At the PBE0-D3(BJ) on r2SCAN+rVV10 geometries level, the reaction Si-N + NH3 → Si-NH2 + H-N of one molecule with one Si-N bond in silicon-rich amorphous SiN:H network in which H makes up 13% of the atoms (Si52N56H16 cell) (one typical site, r(Si–N) = 1.71 Å, CN of attacked Si = 1 H + 3 N, CN of leaving N = 3 Si, θ(Si–N–Si) = 115°, 118° from the reacting bond) (remark: barely checked against measurements; the glass is a bond-switching model; other bonds change too; probably about 0.2 eV too low, to judge by coupled cluster on molecules; includes the molecule's move from another atom, where it may react more easily; the attacked bond doesn't fully break) shows an activation energy relative to the molecule's lowest-energy state next to the bond of 2.38 eV. At the HSE06 on r2SCAN geometries level, a Ga atom (bonded to 4 O; 3.14 Å from the defect) at interstitial H (charge -1; as H on metal; nearest metals In at 1.8 Å, Ga at 2.7 Å, Zn at 2.8 Å, Ga at 3.1 Å and In at 3.3 Å) in reduced-density amorphous InGaZnO4 (ρ = 4.75 g cm⁻³) (remark: such values missed their lab check; a learned potential made the glass; usually not the lowest form at this charge) shows a nuclear quadrupole coupling constant C_Q of ⁷¹Ga of -11.2 MHz. According to HSE06 on r2SCAN geometries, a Ga atom (neighbours O at 1.87, 1.89, 1.91, 1.96 and 2.14 Å; nearest metal Zn at 2.78 Å; 4.55 Å from the defect) at an O vacancy (charge +1; the missing O was bonded to 1 Ga and 3 Zn; nearest metals Ga at 1.9 Å, Zn at 2.5 Å, Zn at 2.6 Å, Zn at 2.7 Å and Ga at 3.6 Å) in amorphous ternary oxide containing gallium and zinc in a mole ratio of 1 to 1 (remark: a learned potential made the glass; this form is never the stable one in HSE06) has a s-projected atomic spin population (PAW sphere) of 0.004 electrons, a p spin population ρp inside the atom's PAW sphere of 0.004 electrons and a d-orbital spin population in the atom's PAW sphere of 0.002 electrons. According to rev-vdW-DF2, a 5-atom Al cluster on hydroxylated α-Al2O3(0001), with 15.3 bridging OH per nm² (no reaction with the surface) (remark: the same calculation in r2SCAN+rVV10 missed its lab check; may include a change of the surface itself; rests on an intact structure that is metastable against reacting with the surface) has an energy of the heaped or upright form less the flat-lying form of -1.04 eV. At the LAK on r2SCAN geometries level, an In atom (bonded to 5 O; to 6 O without the defect; 2.84 Å from the defect) at an O vacancy (charge +2; the missing O was bonded to 4 In; nearest metals In at 2.1 Å, In at 2.2 Å, In at 2.4 Å, In at 2.8 Å and Zn at 3.0 Å) in amorphous In-Zn oxide (In:Zn = 1:2) (remark: such values missed their lab check, which had only other elements; a learned potential made the glass; includes a lasting rearrangement of the glass) shows a ¹¹⁵In quadrupolar coupling constant C_Q of 166 MHz. At the DFT-HSE06 level, N substituting for O complexed with N substituting for O (N_O–N_O) in monoclinic gallia (ground-state configuration in each charge state) (remark: the pair may not be bound; not checked against measurements) shows a lowest principal value of the force dipole tensor at defect charge q = -2, Fermi level at the top of the valence band (positive when it dilates the crystal) of 7.9 eV, an intermediate principal value of the elastic dipole tensor (positive = expansive) for charge state -2, Fermi level at the VBM of 8.1 eV and a largest principal elastic dipole component, q = -2, Fermi level referenced to and set at the VBM (positive sign for lattice dilation) of 10.3 eV. According to ωB97M-V//ωB97X-D3(BJ), gaseous BCl3(NHMe2) (name: trichloro(dimethylamine)boron) (remark: not checked against measurements; the ion is at best metastable; a dipole-bound anion wouldn't show in this basis) has an adiabatic EA (anion relaxes to weakly associated fragments) of -0.62 eV. According to PBEsol ΔSCF on r2SCAN+rVV10 geometries, an O atom (bonded to C, and to Si of the surface) of intact adsorbed EtCOOH on SiO2 (amorphous, dried, strained and exposed Si, free OH: 1.4/nm²) (0.69 nm⁻² coverage) (remark: its lab check passed, but had no case like this; one small patch, and a learned potential made the glass; the surface is metastable, as it has a lower form; at best metastable, as a reacted form is lower) has an O 1s BE (vs. E_vac of the adsorbate-free surface, one-point calibration to experiment) of 539.71 eV and an O 1s CLS relative to the substrate component of 1.53 eV.